Calculated properties

Calculations on the Pb atom jumping along Si(0)–Si(III)–O in Si(110)/SiO2 interface model A (entry 8, Si–Si = 2.34 Å, Si–O–Si = 134°) at strain ε = +6.0% with PET-MAD (a learned potential) yield a formation energy relative to the atom in crystalline Si of 2.96 eV and an energy change in the hop of -1.46 eV.

With r2SCAN (VASP, relaxed, arrangements: 3), we obtain for Si hopping along Si⁰-Si²⁺-O at a rough Si(001)/SiO2 interface (entry 27: Si-Si 2.45 Å, Si-O-Si 142°) a formation energy relative to the atom in crystalline Si of 3.18 eV and an energy change in the hop of -0.815 eV.

With PET-MAD (a learned potential), we obtain for O hopping along Si³⁺-Si³⁺-NH(for O) at a Si(001)/SiO2 interface, model B (entry 50: Si-Si 2.26 Å, Si-O-Si 151°) at +2.0% strain a formation energy relative to the atom in crystalline Si of -2.00 eV and an energy change in the hop of 4.60 eV.

With r2SCAN (VASP, relaxed, arrangements: 3), we obtain for Ge diffusion along the Si³⁺-Si³⁺-O path in amorphous SiO2 containing an oxygen vacancy (entry 5, Si-Si distance 2.32 Å, Si-O-Si angle 148°) a formation energy relative to the atom in crystalline Si of 3.15 eV and an energy change in the hop of 1.13 eV.

With PET-MAD (a learned potential), we obtain for the Si atom jump along Si(1+)–Ge–O (Ge replacing Si(1+), entry 16, d(Si–Si) = 2.30 Å, θ(Si–O–Si) = 135°) in Si(111)/SiO2 interface model A a formation energy relative to the atom in crystalline Si of 0.522 eV and an energy change in the hop of 0.449 eV.

Calculations on the O–Si(IV)–O hopping pathway for phosphorus at the interface between Si(110) and SiO2 at an applied strain of -6.0% (structure C, around site 4, Si–O–Si bridges of 129° and 130°) with HSE06 (VASP, on relaxed structures, arrangements: 3) yield a formation energy relative to the atom in crystalline Si of 4.18 eV and an energy change in the hop of -0.425 eV.

Calculations on sulfur diffusion along Si¹⁺-O-Si⁴⁺ in model C of the Si(110)/SiO2 interface (across path 10, Si-O-Si bond angle 135°) with HSE06 yield a formation energy relative to the atom in crystalline Si of 0.904 eV, an energy change in the hop of 0.269 eV and a migration barrier of 0.873 eV.

With HSE06 (VASP, on relaxed structures), we obtain for an elementary Sb diffusion step along Si(2+)-O-Si(2+) at the interface between (001) silicon and SiO2 (model A, across site 14, bridge angle 142°, strain -1.4%) a formation energy relative to the atom in crystalline Si of 2.62 eV and a migration barrier of 0.232 eV.